Simulation summary

formula	case	functional	remark	result
polar orthorhombic (Pca21) ZrO2 with Al on 3.12% of the cation sites and F on 1.56% of the anion sites	stress-free, one quasi-random Zr31AlO63F cell, single domain, axis 1 the long one and 3 along the polarization as counted from fluorite	LDA	not checked against measurements	piezoelectric tensor component e33 -1.77 C m⁻²; piezoelectric tensor component e31 -1.39 C m⁻²; piezoelectric tensor component e32 -1.79 C m⁻²; piezoelectric tensor component e15 -0.23 C m⁻²; piezoelectric tensor component e24 0.76 C m⁻²
o-ZrO2 (Pca2₁, polar)	(111) film at -3% biaxial strain, single domain, axis 1 the long one and 3 along the polarization as counted from fluorite	GGA-PBEsol	not checked against measurements	piezoelectric tensor component e33 -2.59 C m⁻²; piezoelectric tensor component e31 -1.11 C m⁻²; piezoelectric tensor component e32 -2.19 C m⁻²; piezoelectric tensor component e15 -0.15 C m⁻²; piezoelectric tensor component e24 0.84 C m⁻²
AlN (wurtzite), Lu content 16.7% of cation sites	stress-free, one quasi-random Al40Lu8N48 cell, single domain	HSE06	not checked against measurements	piezoelectric tensor component e33 1.87 C m⁻²; piezoelectric tensor component e31 -0.70 C m⁻²; piezoelectric tensor component e15 -0.32 C m⁻²; piezoelectric stress constant e31,f of a clamped thin film -1.50 C m⁻²
polar Pca2₁ phase of ZrO2 with 6.25 cat.% Ge	stress-free, one quasi-random Zr30Ge2O64 cell, single domain, axis 1 the long one and 3 along the polarization as counted from fluorite	r²SCAN	not checked against measurements	piezoelectric tensor component e33 -1.75 C m⁻²; piezoelectric tensor component e31 -2.51 C m⁻²; piezoelectric tensor component e32 -2.06 C m⁻²; piezoelectric tensor component e15 -0.46 C m⁻²; piezoelectric tensor component e24 1.06 C m⁻²
GaN (wurtzite), Dy content 33.3% of cation sites	stress-free, one quasi-random Ga32Dy16N48 cell, single domain	HSE06	not checked against measurements	piezoelectric tensor component e33 1.67 C m⁻²; piezoelectric tensor component e31 -0.61 C m⁻²; piezoelectric tensor component e15 -0.32 C m⁻²; piezoelectric stress constant e31,f of a clamped thin film -1.48 C m⁻²
Y-doped wurtzite Zn0.67Mg0.33O with Y on 4.17% of cation sites and charge-compensating vacancies on 2.08% of cation sites	stress-free, one quasi-random Zn29Mg16Y2O48 cell, single domain	LDA	not checked against measurements	piezoelectric tensor component e33 1.68 C m⁻²; piezoelectric tensor component e31 -0.58 C m⁻²; piezoelectric tensor component e15 -0.42 C m⁻²; piezoelectric stress constant e31,f of a clamped thin film -1.62 C m⁻²
Mn-doped polar orthorhombic HfO2 (Pca2₁) with Mn on 9.38% of cation sites and charge-compensating vacancies on 4.69% of O sites	stress-free, one quasi-random Hf29Mn3O61 cell, single domain, axis 1 the long one and 3 along the polarization as counted from fluorite	GGA-PBEsol	not checked against measurements; the polar phase is strongly distorted	piezoelectric tensor component e33 0.51 C m⁻²; piezoelectric tensor component e31 0.78 C m⁻²; piezoelectric tensor component e32 -0.40 C m⁻²; piezoelectric tensor component e15 -0.12 C m⁻²; piezoelectric tensor component e24 0.84 C m⁻²
Al0.83Sc0.17N (wurtzite), La content 8.33% of cation sites	stress-free, one quasi-random Al36Sc8La4N48 cell, single domain	LDA	not checked against measurements	piezoelectric tensor component e33 2.30 C m⁻²; piezoelectric tensor component e31 -0.70 C m⁻²; piezoelectric tensor component e15 -0.46 C m⁻²; piezoelectric stress constant e31,f of a clamped thin film -1.85 C m⁻²
wurtzite AlN with In on 33.3% of the cation sites	(0001) film at +3% biaxial strain, one quasi-random Al32In16N48 cell, single domain	r²SCAN	not checked against measurements	piezoelectric tensor component e33 1.81 C m⁻²; piezoelectric tensor component e31 -0.39 C m⁻²; piezoelectric tensor component e15 -0.19 C m⁻²; piezoelectric stress constant e31,f of a clamped thin film -1.05 C m⁻²
wurtzite AlN co-doped with Ca (12.5% of cation sites) and Zr (12.5% of cation sites)	stress-free, one quasi-random Al36Ca6Zr6N48 cell, single domain	GGA-PBEsol	not checked against measurements	piezoelectric tensor component e33 2.12 C m⁻²; piezoelectric tensor component e31 -0.70 C m⁻²; piezoelectric tensor component e15 -0.31 C m⁻²; piezoelectric stress constant e31,f of a clamped thin film -1.83 C m⁻²
polar orthorhombic ZrO2 doped with 6.25% Al (cation-site basis) with both compensating (1.56%) and uncompensated (3.12%) vacancies on the O sites	stress-free, one quasi-random Zr30Al2O61 cell, single domain, axis 1 the long one and 3 along the polarization as counted from fluorite	r2SCAN+rVV10	not checked against measurements	piezoelectric tensor component e33 -1.17 C m⁻²; piezoelectric tensor component e31 -0.59 C m⁻²; piezoelectric tensor component e32 -1.24 C m⁻²; piezoelectric tensor component e15 -0.06 C m⁻²; piezoelectric tensor component e24 1.05 C m⁻²
wurtzite AlN with Ca on 25% of the cation sites and Ti on 25% of the cation sites	stress-free, one quasi-random Al24Ca12Ti12N48 cell, single domain	LDA	not checked against measurements	piezoelectric tensor component e33 2.07 C m⁻²; piezoelectric tensor component e31 -0.60 C m⁻²; piezoelectric tensor component e15 -0.31 C m⁻²; piezoelectric stress constant e31,f of a clamped thin film -2.00 C m⁻²
polar orthorhombic (Pca21) HfO2 with Nb on 12.5% of the cation sites and N on 6.25% of the anion sites	stress-free, one quasi-random Hf28Nb4O60N4 cell, single domain, axis 1 the long one and 3 along the polarization as counted from fluorite	r2SCAN+rVV10	not checked against measurements	piezoelectric tensor component e33 -1.21 C m⁻²; piezoelectric tensor component e31 -1.86 C m⁻²; piezoelectric tensor component e32 -1.53 C m⁻²; piezoelectric tensor component e15 -0.37 C m⁻²; piezoelectric tensor component e24 0.68 C m⁻²
arsenic-substituted Al0.67Sc0.33N in the wurtzite structure at an anion-site concentration of 2.08%	stress-free, one quasi-random Al32Sc16N47As cell, single domain	r2SCAN+rVV10	not checked against measurements	piezoelectric tensor component e33 2.40 C m⁻²; piezoelectric tensor component e31 -0.69 C m⁻²; piezoelectric tensor component e15 -0.25 C m⁻²; piezoelectric stress constant e31,f of a clamped thin film -2.10 C m⁻²
wurtzite GaN co-doped with Sr (12.5% of cation sites) and Zr (12.5% of cation sites)	stress-free, one quasi-random Ga36Sr6Zr6N48 cell, single domain	r2SCAN+rVV10	not checked against measurements	piezoelectric tensor component e33 0.97 C m⁻²; piezoelectric tensor component e31 -0.47 C m⁻²; piezoelectric tensor component e15 -0.31 C m⁻²; piezoelectric stress constant e31,f of a clamped thin film -0.88 C m⁻²
polar orthorhombic (Pca21) HfO2 with Sr on 3.12% of the cation sites and compensating vacancies on 1.56% of the O sites	(111) film at -1% biaxial strain, one quasi-random Hf31SrO63 cell, single domain, axis 1 the long one and 3 along the polarization as counted from fluorite	r2SCAN+rVV10	not checked against measurements	piezoelectric tensor component e33 -1.57 C m⁻²; piezoelectric tensor component e31 -1.30 C m⁻²; piezoelectric tensor component e32 -1.58 C m⁻²; piezoelectric tensor component e15 -0.18 C m⁻²; piezoelectric tensor component e24 0.57 C m⁻²
Al0.75Sc0.25N (wurtzite), In content 12.5% of cation sites	stress-free, one quasi-random Al30Sc12In6N48 cell, single domain	r2SCAN+rVV10	not checked against measurements	piezoelectric tensor component e33 2.03 C m⁻²; piezoelectric tensor component e31 -0.69 C m⁻²; piezoelectric tensor component e15 -0.31 C m⁻²; piezoelectric stress constant e31,f of a clamped thin film -1.72 C m⁻²
Cr-doped polar orthorhombic Hf0.5Zr0.5O2 (Pca2₁) with Cr on 6.25% of cation sites and charge-compensating vacancies on 1.56% of O sites	stress-free, one quasi-random Hf15Zr15Cr2O63 cell, single domain, axis 1 the long one and 3 along the polarization as counted from fluorite	LDA	not checked against measurements	piezoelectric tensor component e33 -1.65 C m⁻²; piezoelectric tensor component e31 -0.92 C m⁻²; piezoelectric tensor component e32 -1.29 C m⁻²; piezoelectric tensor component e15 -0.08 C m⁻²; piezoelectric tensor component e24 0.69 C m⁻²
polar orthorhombic (Pca21) ZrO2 with Ca on 3.12% of the cation sites and compensating vacancies on 1.56% of the O sites	(001) film at +1% biaxial strain, one quasi-random Zr31CaO63 cell, single domain, axis 1 the long one and 3 along the polarization as counted from fluorite	GGA-PBEsol	not checked against measurements	piezoelectric tensor component e33 -1.68 C m⁻²; piezoelectric tensor component e31 -1.82 C m⁻²; piezoelectric tensor component e32 -1.82 C m⁻²; piezoelectric tensor component e15 -0.35 C m⁻²; piezoelectric tensor component e24 0.66 C m⁻²
wurtzite AlN co-doped with In (12.5% of cation sites) and Y (12.5% of cation sites)	stress-free, one quasi-random Al36In6Y6N48 cell, single domain	GGA-PBEsol	not checked against measurements	piezoelectric tensor component e33 1.74 C m⁻²; piezoelectric tensor component e31 -0.71 C m⁻²; piezoelectric tensor component e15 -0.41 C m⁻²; piezoelectric stress constant e31,f of a clamped thin film -1.44 C m⁻²
charge-compensated Ga/Sc co-doped polar orthorhombic ZrO2 (Pca2_1) with Ga on 6.25% and Sc on 6.25% of cation sites and vacancies on 3.12% of O sites	stress-free, one quasi-random Zr28Ga2Sc2O62 cell, single domain, axis 1 the long one and 3 along the polarization as counted from fluorite	r2SCAN+rVV10	not checked against measurements; the polar phase is strongly distorted; functionals disagree widely	piezoelectric tensor component e33 -2.04 C m⁻²
polar orthorhombic (Pca21) HfO2 with N on 6.25% of the anion sites and compensating vacancies on 3.12% of the O sites	stress-free, Hf32O58N4 cell, single domain, axis 1 the long one and 3 along the polarization as counted from fluorite	HSE06	not checked against measurements	piezoelectric tensor component e33 -0.37 C m⁻²; piezoelectric tensor component e31 -0.77 C m⁻²; piezoelectric tensor component e32 -0.89 C m⁻²; piezoelectric tensor component e15 -0.12 C m⁻²; piezoelectric tensor component e24 0.81 C m⁻²
La-doped polar orthorhombic Hf0.5Zr0.5O2 (Pca2₁) with La on 6.25% of cation sites and charge-compensating vacancies on 1.56% of O sites	(001) film at +2% biaxial strain, one quasi-random Hf15Zr15La2O63 cell, single domain, axis 1 the long one and 3 along the polarization as counted from fluorite	GGA-PBEsol	not checked against measurements	piezoelectric tensor component e33 -2.05 C m⁻²; piezoelectric tensor component e31 -2.89 C m⁻²; piezoelectric tensor component e32 -2.00 C m⁻²; piezoelectric tensor component e15 -0.65 C m⁻²; piezoelectric tensor component e24 0.44 C m⁻²
polar Pca2₁ phase of HfO2 with 6.25 cat.% Sn	(111) film at -2% biaxial strain, one quasi-random Hf30Sn2O64 cell, single domain, axis 1 the long one and 3 along the polarization as counted from fluorite	GGA-PBEsol	not checked against measurements	piezoelectric tensor component e33 -1.75 C m⁻²; piezoelectric tensor component e31 -1.34 C m⁻²; piezoelectric tensor component e32 -1.48 C m⁻²; piezoelectric tensor component e15 -0.15 C m⁻²; piezoelectric tensor component e24 0.67 C m⁻²